Calculated properties

VCrAs4 (Cm) | DFT-r2SCAN | states at the Fermi level per eV per atom of its element (V 3d) 0.51 | states at the Fermi level per eV per atom of its element (Cr 3d) 0.43 | states at the Fermi level per eV per atom of its element (As 4s) 0.007 | states at the Fermi level per eV per atom of its element (As 4p) 0.099
HfCaSb₂ (R-3m) | r²SCAN+rVV10 | states at the Fermi level per eV per atom of its element (Ca 3d) 0.12 | states at the Fermi level per eV per atom of its element (Hf 5d) 0.31 | states at the Fermi level per eV per atom of its element (Sb 5s) 0.002 | states at the Fermi level per eV per atom of its element (Sb 5p) 0.13
Bi₂Pd₂Ba (P2₁/m) | r²SCAN+rVV10 | states at the Fermi level per eV per atom of its element (Ba 5d) 0.45 | states at the Fermi level per eV per atom of its element (Pd 4d) 0.30 | states at the Fermi level per eV per atom of its element (Bi 6s) 0.040 | states at the Fermi level per eV per atom of its element (Bi 6p) 0.56
Zr4N (Cmce) | DFT-r2SCAN | states at the Fermi level per eV per atom of its element (Zr 4d) 0.58 | states at the Fermi level per eV per atom of its element (N 2p) 0.062
V3B3C (Cmcm) | DFT-r2SCAN | states at the Fermi level per eV per atom of its element (V 3d) 0.77 | states at the Fermi level per eV per atom of its element (B 2p) 0.041 | states at the Fermi level per eV per atom of its element (C 2p) 0.086
Au₃SrGe (I4mm) | DFT-r2SCAN | states at the Fermi level per eV per atom of its element (Sr 4d) 0.37 | states at the Fermi level per eV per atom of its element (Au 5d) 0.10 | states at the Fermi level per eV per atom of its element (Ge 4s) 0.082 | states at the Fermi level per eV per atom of its element (Ge 4p) 0.64
AmTiSi3O9 (P-6c2) | r²SCAN+U | states at the Fermi level per eV per atom of its element (Am 6d) 0.011 | states at the Fermi level per eV per atom of its element (Am 5f) 3.45 | states at the Fermi level per eV per atom of its element (Ti 3d) 0.78 | states at the Fermi level per eV per atom of its element (Si 3p) 0.011 | states at the Fermi level per eV per atom of its element (O 2p) 0.022
La4SbTe2S (P2/m) | r²SCAN+rVV10 | states at the Fermi level per eV per atom of its element (La 5d) 0.71 | states at the Fermi level per eV per atom of its element (La 4f) 0.14 | states at the Fermi level per eV per atom of its element (Sb 5s) 0.003 | states at the Fermi level per eV per atom of its element (Sb 5p) 0.083 | states at the Fermi level per eV per atom of its element (Te 5s) 0.003 | states at the Fermi level per eV per atom of its element (Te 5p) 0.076
UMnNaSe₄ (Imma) | r²SCAN+rVV10 | states at the Fermi level per eV per atom of its element (Mn 3d) 0.30 | states at the Fermi level per eV per atom of its element (U 6d) 0.096 | states at the Fermi level per eV per atom of its element (U 5f) 1.46 | states at the Fermi level per eV per atom of its element (Se 4p) 0.22
Mo₄N₃ (Imm2) | DFT-r2SCAN | states at the Fermi level per eV per atom of its element (Mo 4d) 0.59 | states at the Fermi level per eV per atom of its element (N 2p) 0.13
RhZn2 (I41/amd) | DFT-r2SCAN | states at the Fermi level per eV per atom of its element (Rh 4d) 0.55 | states at the Fermi level per eV per atom of its element (Zn 3d) 0.010
CaYPd6 (P4/mmm) | DFT-r2SCAN | states at the Fermi level per eV per atom of its element (Ca 3d) 0.33 | states at the Fermi level per eV per atom of its element (Y 4d) 0.51 | states at the Fermi level per eV per atom of its element (Pd 4d) 0.52
SrGaAl (P4/nmm) | DFT-r2SCAN | states at the Fermi level per eV per atom of its element (Sr 4d) 0.21 | states at the Fermi level per eV per atom of its element (Ga 4s) 0.018 | states at the Fermi level per eV per atom of its element (Ga 4p) 0.15 | states at the Fermi level per eV per atom of its element (Al 3p) 0.11
Ta2NbCo9 (R-3m) | DFT-r2SCAN | states at the Fermi level per eV per atom of its element (Ta 5d) 0.16 | states at the Fermi level per eV per atom of its element (Nb 4d) 0.15 | states at the Fermi level per eV per atom of its element (Co 3d) 0.85
CuRh₂Y₂Si₃ (Amm2) | DFT-r2SCAN | states at the Fermi level per eV per atom of its element (Y 4d) 0.72 | states at the Fermi level per eV per atom of its element (Rh 4d) 0.22 | states at the Fermi level per eV per atom of its element (Cu 3d) 0.090 | states at the Fermi level per eV per atom of its element (Si 3p) 0.19
Sn₃Pd₁₂Sc (P4/mmm) | DFT-r2SCAN | states at the Fermi level per eV per atom of its element (Sc 3d) 0.14 | states at the Fermi level per eV per atom of its element (Pd 4d) 0.14 | states at the Fermi level per eV per atom of its element (Sn 5s) 0.017 | states at the Fermi level per eV per atom of its element (Sn 5p) 0.12